La2ScCoO6 (No. 123), under an applied pressure of 3 GPa
functional: revPBE
electronic DOS in a window of about ±0.2 eV centered on the Fermi energy: 0.376 states/eV per atom
electron spin polarization in an energy window around E_F: -82.02 %
largest local spin magnetic moment μ_spin: 1.119 μB

ordered CuInS0.5Se1.5 (No. 5), under biaxial strain of +1.5% in the (100) plane
functional: DFT-LDA
average volume per atom: 22.8 A^3/atom

ordered RbCl0.6Br0.4 (No. 71)
functional: GGA-PBE
remark: doubtful
hole effective mass (harmonic mean over directions): 1.981 mₑ

PbSiGe2 (No. 156)
functional: r²SCAN
remark: doubtful: the k-mesh, or the interpolation on it, may be too coarse
electronic DOS in a window of about ±0.2 eV centered on the Fermi energy: 0.112 states/eV per atom

Pt3Zn3Sn2 (No. 25), uniaxial [100] strain of +2%, laterally clamped
functional: r²SCAN
nearest-neighbor distance averaged over all atoms: 2.650 Å
smallest first-neighbour distance of tin: 2.715 Å
maximum distance from Sn to its first-shell neighbors: 3.018 Å

ordered Mg0.2Cd0.4Zn0.4S (No. 160), under an applied pressure of 6 GPa
functional: GGA-PBE
average electron effective mass: 0.19 mₑ

CuSbSe2 (No. 166)
functional: GGA-PBEsol
heat of formation: -0.13 eV/atom
experimental value: CuSbSe2 (Pnma): formation enthalpy -98.5 kJ/mol (298 K, EMF)

ordered In0.5Al0.5As0.5Sb0.5 (No. 156), under biaxial strain of +0.75% in the (10-10) plane
functional: SevenNet-0 (machine-learned potential)
average volume per atom: 30.1 A^3/atom

Sn6SSe3Te2 (C2/m), +2.4% biaxial strain in the (001) plane
functional: GGA-PBEsol
average volume per atom: 28.1 A^3/atom

ScY3O6 (No. 164)
functional: GGA-PBE
average electron effective mass: 0.50 mₑ

CaPbZrTiO6 (No. 6), under biaxial strain of +1% in the (010) plane
functional: SCAN
remark: doubtful
hole effective mass (harmonic mean over directions): 2.048 mₑ

MgSnZnO3 (No. 156)
functional: HSE
theoretical electronic band gap: 1.78 eV

cubic K2SnCl6 (No. 225)
functional: DFT-LDA
theoretical electronic band gap: 2.12 eV

Si2As3PO14 (No. 1), under biaxial strain of +1% in the (001) plane
functional: GGA-PBEsol
average electron effective mass: 0.49 mₑ

Ba2NiMoO6 (Fm-3m), on the lattice of Sr2NiMoO6
functional: LAK
net magnetization: 0.20 μB/atom

SnSe, two-dimensional (2D) nanosheet, in-plane ε_xx = ε_yy = +1.2%
functional: HSE06@PBE
theoretical electronic band gap: 1.44 eV

TiSi (No. 65)
functional: GGA-PBEsol
remark: without LO-TO splitting
top zone-centre optical mode: 366 cm⁻¹

SnCdO2 (No. 39)
functional: rev-vdW-DF2
ρ: 6.729 g/cm3
nearest-neighbor distance averaged over all atoms: 2.187 Å
cell parameter a: 10.38 Å
length of lattice vector b: 4.759 Å
c lattice constant: 5.256 Å
⟨d⟩ from the Cd site to its 2 NNs: 2.238 Å

AuAgO8Cl2 (No. 160), same cell size and shape as AuAgO8Br2
functional: PBE+D3(BJ)
remark: doubtful
hole effective mass (harmonic mean over directions): 2.507 mₑ

CsLuS2 (No. 194), under biaxial strain of -1.5% in the (0001) plane
functional: PET-OMAD-S+D3(BJ) (machine-learned potential)
average volume per atom: 25.0 A^3/atom

Bi2O2Se (No. 139), under biaxial strain of +2.4% in the (110) plane
functional: HSE06@PBE
theoretical E_g^dir: 1.985 eV

TaWMoSi6 (No. 8), strained +1.5% in shear between [100] and [010]
functional: GGA-PBE
electronic DOS in a window of about ±0.2 eV centered on the Fermi energy: 0.252 states/eV per atom

ordered Sc0.25In0.5Al0.25N (No. 99), +2.4% [110] uniaxial strain
functional: PET-OMAD-S (machine-learned potential)
average volume per atom: 11.5 A^3/atom

CoNi3Si4 (No. 6), under biaxial strain of +2% in the (100) plane
functional: GGA-PBEsol
electronic DOS in a window of about ±0.2 eV centered on the Fermi energy: 0.282 states/eV per atom
strain energy: 6.755 meV atom⁻¹
⟨σ_∥⟩ (tension positive): 4.843 GPa